Compound  Case  Functional  Remark  Thermodynamic threshold (T = 0 K) [eV]
the gas-phase dissociative electron attachment e⁻ + Rh(N2) → Rh⁻ + N2  -  CCSD(T)//ωB97X-D3(BJ)  not checked against measurements; an atom's spin-orbit lowering may be too small  -0.31
gas-phase dissociative ionization e⁻ + MoCpH2 → MoCpH⁺ + H + 2 e⁻  -  PBE0-D3(BJ)//ωB97X-D3(BJ)  not checked against measurements  8.98
gas-phase dissociative ionization e⁻ + SiBr(NMe2)2 → Si(NMe2)2⁺ + Br + 2 e⁻  -  r2SCAN-D4//ωB97X-D3(BJ)  not checked against measurements  9.76
gas-phase dissociative electron attachment e⁻ + nPr → CH3CH2CH⁻ + H  parent molecule: propyl radical  r2SCAN-D4//ωB97X-D3(BJ)  not checked against measurements  4.06
the gas-phase ion-pair formation e⁻ + Fe(CO)4(NH3) → Fe(CO)3(NH3)⁻ + CO⁺ + e⁻  -  B2GP-PLYP-D3(BJ)//ωB97X-D3(BJ)  not checked against measurements; the double hybrid and the other functionals disagree  16.77
the gas-phase dissociative ionization e⁻ + InMeBr → InBr⁺ + CH3 + 2 e⁻  -  B2GP-PLYP-D3(BJ)//ωB97X-D3(BJ)  not checked against measurements  9.74
the gas-phase dissociative ionization e⁻ + MoH4 → MoH3⁺ (rearranged) + H + 2 e⁻  -  r2SCAN-D4//ωB97X-D3(BJ)  not checked against measurements  10.22
gas-phase reaction e + CoClBr2 → CoBr2 + Cl⁺ + 2e  -  CCSD(T)//ωB97X-D3(BJ)  not checked against measurements; a large triples correction  14.80
gas-phase dissociative electron attachment e⁻ + MgH(OEt) → MgH + OEt⁻  -  B2GP-PLYP-D3(BJ)//ωB97X-D3(BJ)  not checked against measurements  2.56
the gas-phase dissociative ionization e⁻ + MgCl(OH) → Mg(OH) + Cl⁺ + 2 e⁻  -  PBE0-D3(BJ)//ωB97X-D3(BJ)  not checked against measurements  17.64
the gas-phase ion-pair formation e⁻ + AlMeBr2 → AlMeBr⁺ + Br⁻ + e⁻  -  PBE0-D3(BJ)//ωB97X-D3(BJ)  not checked against measurements  7.93
electron-impact ion-pair formation from gas-phase SnCl(OH)2 giving Sn(OH)2⁺ and Cl⁻  -  PBE0-D3(BJ)//ωB97X-D3(BJ)  not checked against measurements  7.73